InSnTe₂ (R3̄m) by r2SCAN+rVV10 => bare Drude plasma energy 4.75 eV, minimum unscreened plasma energy over polarizations 4.65 eV, energy of the lowest-lying plasmon 14.40 eV, interband threshold energy Eib 0.43 eV, solar absorptance at zero transmittance 41 %, luminous transmittance T_lum for a 10 nm thin film 10 %
BiAlO₃ (R3m) by r²SCAN => energy offset between the first and second valence bands 0.27 eV
ordered Hf₀.₅Ti₁.₅Nb (C2/m) by r²SCAN => 5d-projected local density of states at the Fermi level per eV per hafnium atom 0.98, 3d-projected local density of states at the Fermi level per eV per titanium atom 1.25, 4d-projected local density of states at the Fermi level per eV per niobium atom 0.97
KReO4 (I41/a) by r²SCAN => electron effective mass in the ab plane 2.8 m_0, me* along c 6.0 m_0
GdCoAl₄Si₂ (P4/mmm) by r²SCAN => occupation n_3p per Al atom 2.1, barycentre of the filled part of the Al 3p band referenced to the Fermi energy -4.27 eV, occupation n_3p per Si atom 3.0, barycentre of the filled part of the Si 3p band referenced to the Fermi energy -4.17 eV
BaGaB₄O₈(OH)·H₂O (C2/c) by r²SCAN => energy offset between the first and second valence bands 0.00 eV
BaAg₂AuIn (Imm2) by r²SCAN => density of states at the Fermi level 0.36 per eV per atom
Ba₂CoTeO₆ (Fm3̄m) by r2SCAN+U => bulk modulus 132 GPa